Computed values

We ran transition-state theory on r2SCAN+rVV10 (no better than guessing on published processes) on the initial uptake of MoO2Cl2 after the inhibitor butanal (100 Pa; a layer with a one-molecule gap in each cell wherever it stays) on bare Mo(110) versus AlN(0001), with NH2 on three in four of the top Al atoms and NH3 on the rest (at 10 Pa precursor) (remark: this method missed its lab check on sticking probabilities; first steps on ideal surfaces, not a film's selectivity; the limits are for a further step that takes 1 s or no time; this approach missed its lab check on selectivity; uptake on AlN is rough; uptake on Mo(110) is rough) and found that its lower bound on log10 of the ratio of uptake rates, Mo(110) to AlN, at 250 °C is 2.1, its lower bound on log10 of the ratio of uptake rates, Mo(110) to AlN, at 400 °C is 2.9, its lower bound on log10 of the ratio of uptake rates, Mo(110) to AlN, at 550 °C is 3.4, its upper limit of log10 of the uptake rate on Mo(110) over that on AlN at 250 °C is 5.4, its upper limit of log10 of the uptake rate on Mo(110) over that on AlN at 400 °C is 5.5 and its upper limit of log10 of the uptake rate on Mo(110) over that on AlN at 550 °C is 5.5.
We ran r2SCAN+rVV10 on NEt3 adsorbed on Si(100)-(2×1), with one H on each dimer atom (coverage 0.85 per nm², intact) and found that its net charge of the adsorbed species by Bader partitioning is 0.00 e and its change in vacuum level on adsorption is -0.26 eV.
When antipolar orthorhombic (Pbca) HfO2 with Y on 12.5% of the cation sites, Ce on 6.25% of the cation sites and compensating vacancies on 3.12% of the O sites (stress-free, one quasi-random Hf26Y4Ce2O62 cell) is calculated with HSE06 on r2SCAN+rVV10 geometries (remark: not checked against measurements), the calculated energy band gap (counting any defect levels) is 3.57 eV.
When v_Ga in zinc-blende gallium(III) phosphide in F-43m (charge -2, spin 1/2, about C3v symmetry, nucleus: P with 3 Ga at 2.32 to 2.34 Å, 3.64 Å from the atom with the most spin, mean of 3 alike) is calculated with r2SCAN on HSE06 geometries (remark: the isotropic part lacks core polarization), the ³¹P Fermi contact hyperfine constant is 76.1 MHz and the anisotropic part of the ³¹P hyperfine tensor, (A∥ − a_iso)/2 is 11.7 MHz.
We ran RPBE//rev-vdW-DF2 on CuAl2-type dimolybdenum boride (remark: not checked against measurements) and found that its enthalpy of formation at 298 K (harmonic approximation) is -0.334 eV/atom.
When the gas-phase ligand exchange MoO2Br2 + SiH2I2 → MoO2BrI + SiH2BrI is calculated with transition-state theory with Eckart tunneling on CCSD(T)//ωB97X-D3(BJ) (remark: not checked against measurements; its basis overbinds saddles with such heavy atoms, so the barrier is probably too low), the log10(k∞/cm³ molecule⁻¹ s⁻¹) at 100 °C is -28.2, the log10(k∞/cm³ molecule⁻¹ s⁻¹) at 200 °C is -25.5, the log10(k∞/cm³ molecule⁻¹ s⁻¹) at 300 °C is -23.8 and the log10(k∞/cm³ molecule⁻¹ s⁻¹) at 400 °C is -22.5.
When a neutral V atom interacting with a neutral Bi atom in vacuum (lowest electronic state found, unrestricted calculation) is calculated with scalar-relativistic r2SCAN, the N↑ − N↓ at 0.8 Å separation is 0.00, the N↑ − N↓ at 0.9 Å separation is 0.00, the N↑ − N↓ at 1 Å separation is 0.00, the N↑ − N↓ at 1.1 Å separation is 0.00, the N↑ − N↓ at 1.2 Å separation is 4 and the N↑ − N↓ at 1.3 Å separation is 4.
When the reaction O-SiMe3* + MoO2Cl2 → O-MoO2Cl* + SiMe3Cl (inhibitor's displacement; following O-H* + SiMe3(NMe2) → O-SiMe3* + HNMe2; the grafted Si is bonded to one O of the surface) on OH-terminated α-cristobalite SiO2(101), 4.9 single SiOH/nm² (periodic surface cell, 1.63 nm²) is calculated with r2SCAN+rVV10, the difference in zero-point energy between the transition state and the adsorbed state is 0.02 eV, the ZPE correction to the apparent activation barrier, measured from the separated reactants is 0.04 eV, the zero-point energy correction to the adsorption energy before reaction is 0.02 eV and the zero-point energy correction to the reaction energy from the separated reactants to the separated products is -0.01 eV.
We ran r2SCAN+rVV10 on the etch step (*Ge)SiH2F + H(g) → *Ge• + SiH3F(g) (H• breaking the last Si-Ge back bond, from the Si side) on Ge(111) surface with each topmost Ge atom bonded to one H atom (supercell cross-section 1.25 nm²) (remark: this method missed its lab check on barriers; no saddle was found; semilocal DFT tends to lower or remove radicals' barriers; the barrier from the intact adsorbed state is unknown) and found that its activation energy barrier with the start of the path taken as zero is 0.00 eV and its largest forward energy span between any two states of the reaction profile, including desorption is 0.21 eV.
When CO adsorbed on GaN(0001), with OH on three in four of the top Ga atoms and H2O on the rest (coverage 0.95 per nm², intact) is calculated with ωB97M-V//r2SCAN+rVV10 (remark: not checked against measurements; the slab has an unscreened polarization field; the surface is metastable, as it has a lower form; at best metastable, as a reacted form is lower in r2SCAN+rVV10), the adsorption energy (negative if bound) is -0.17 eV.
When the splitting of WO2(OH)⁺ in vacuum into neutral WO2 and the OH cation is calculated with ωB97M-V//ωB97X-D3(BJ) (remark: not checked against measurements; spin-contaminated), the dissociation energy at 0 K is 9.09 eV.
We ran PBEsol on HSE06 geometries on Mn_Si in β-trisilicon tetranitride (charge +1, spin 1, about Cs symmetry, nucleus: Si with 4 N at 1.72 to 1.76 Å, 3.09 Å from the atom with the most spin, mean of 2 alike) (remark: the isotropic part lacks core polarization) and found that its isotropic hyperfine constant a(²⁹Si) is -8.98 MHz and its anisotropic part b of the silicon-29 hyperfine interaction (where A∥ = a + 2b) is -1.02 MHz.
When the gas-phase dissociation InF2(OH) → InF2 + OH is calculated with ωB97M-V//ωB97X-D3(BJ) (remark: not checked against measurements), the energy required to break the bond at T = 0 K is 3.39 eV.
When a full inhibitor layer of butanal (bound by butanal → C4H7O* + ½ H2) on bare platinum(111) (1.67 nm² supercell, coverage of 5.4 molecules/nm²) is calculated with RPBE//r2SCAN+rVV10 (remark: r2SCAN+rVV10 missed its lab check on layers' densities and losses), the average reaction energy per molecule is 0.22 eV and the reaction energy for reinstating the most weakly bound molecule in the layer is 1.42 eV.
When the reaction Co(EtCp)* + H* → Co* + EtCpH* on Al/Co-terminated CoAl(110) (EtCpH: 1-ethylcyclopentadiene) is calculated with harmonic transition-state theory on rev-vdW-DF2 (remark: this method missed its lab check on barriers; the saddle is only one stage's, and another may be higher; DFT didn't follow the whole path), the log10 of the forward reaction rate per site in s⁻¹ at unit coverages and 200 °C is -10.6, the log10 of the forward reaction rate per site in s⁻¹ at unit coverages and 300 °C is -6.8 and the log10 of the forward reaction rate per site in s⁻¹ at unit coverages and 400 °C is -4.2.
We ran PBE0-D3(BJ)/SMD//B3LYP-D4 with 12 explicit outer waters on the substitution of NH3 for H2O in aqueous [Ca(H2O)8]²⁺ to form [Ca(NH3)(H2O)7]²⁺ (remark: the same calculation in ωB97M-V/SMD missed its lab check; the method's mean absolute error on like measurements is 2.2 log units) and found that its log K for binding at 25 °C is 1.7.